[GeF2(OH)]− in water, trigonal pyramid, spin singlet; ωB97M-V/SMD//B3LYP-D4 with no outer waters; minimum Ge–F Wiberg bond order 0.54; max Wiberg BO for Ge–F bonds 0.55; Ge–hydroxido Wiberg BO 0.72